We ran PBE on an O-on-N substitution (next to 1 In, 2 Sc and 3 Y) in yttrium scandium indium nitride (Y2ScInN4) (#119) (1-in-16 replacement) (remark: doubtful) and found that its energy of substitution is -2.79 eV.